[ωB97X-D3(BJ)] gaseous SbFCl2, name: dichlorofluoroantimony: r(Sb-F) = 1.898 Å, antimony–chlorine distance (centre to ligand) = 2.312 Å, ∠Cl–Sb–Cl = 97 °, ∠Cl–Sb–F = 96 °
[ωB97X-D3(BJ)] gaseous SbFCl, name: chlorofluoroantimony: r(Sb-F) = 1.911 Å, r(Sb-Cl) = 2.318 Å, ∠Cl–Sb–F = 96 °